Crystal; Space group; Case; Method; Result
Cs7Tl6In5; R3c, No. 161; -; HSE06; "calculated E_g^dir 0.73 eV; calculated energy gap including spin-orbit interaction 0.53 eV"
YWMoO6; P312, No. 149; -; PBEsol, on the structure from r²SCAN, of the electrons alone, at long wavelengths; "index of refraction (GGA-PBEsol) 3.343; optical birefringence from the PBEsol functional 1.317"
ordered Mg0.25Cd0.75SiAs2; P1, No. 1; (1 0 0) facet; r2SCAN; surface energy γ 0.6 J/m^2
Sc5As4Se; I4/m; spin-orbit: if heavy; r2SCAN; "r2SCAN electron-phonon resistivity at 300 K in the lowest-resistivity direction, including any SOC correction 16.22 μΩ cm; ρ_max/ρ_min over directions (r2SCAN, SOC-corrected where applicable) 1.05; phonon-limited resistivity at 77 K from the Ziman formula (r2SCAN, including any spin-orbit correction) 1.66 μΩ cm; d ln ρ_e-ph/dT at T = 300 K (r2SCAN, SOC-corrected where applicable) 0.389 % per K; r2SCAN Drude scattering time τ of electrons at 300 K, including any SOC correction 23.8 fs; r²SCAN intraband plasma frequency with spin-orbit coupling correction, if any 3.50 eV"